DFT results

compound; space group; case; method; remark; result
dolomite CaMgC2O6; R-3; neutral Mg vacancy, 40-atom cell, from the pure elements; DFT-r2SCAN; doubtful: it includes the strain energy of another functional's geometry; formation energy 10.28 eV
SnAl2; P6222; (0001) surface, 13.0 Å film; DFT-PBEsol; -; surface energy γ 0.55 J m-2